Simulation summary

BH2F adsorbed on the Mo (110) facet / optB88-vdW//rev-vdW-DF2 (remark: the same calculation in rev-vdW-DF2 missed its lab check on binding energies) / Gibbs adsorption energy within the harmonic approximation at 200 °C and 10 Pa -0.72 eV / Gibbs adsorption energy within the harmonic approximation at 300 °C and 10 Pa -0.46 eV / Gibbs adsorption energy within the harmonic approximation at 400 °C and 10 Pa -0.21 eV
SiF3CH3 adsorbed on the Ru (0001) facet / r2SCAN+rVV10//rev-vdW-DF2 (remark: the same calculation in rev-vdW-DF2 missed its lab check on binding energies) / Gibbs adsorption energy within the harmonic approximation at 200 °C and 10 Pa 0.68 eV / Gibbs adsorption energy within the harmonic approximation at 300 °C and 10 Pa 0.90 eV / Gibbs adsorption energy within the harmonic approximation at 400 °C and 10 Pa 1.11 eV
SiH4 adspecies on the Si termination of tetragonal MoSi2(112) / rev-vdW-DF2 (remark: this method missed its lab check on binding energies) / Gibbs adsorption energy within the harmonic approximation at 200 °C and 10 Pa 0.69 eV / Gibbs adsorption energy within the harmonic approximation at 300 °C and 10 Pa 0.86 eV / Gibbs adsorption energy within the harmonic approximation at 400 °C and 10 Pa 1.04 eV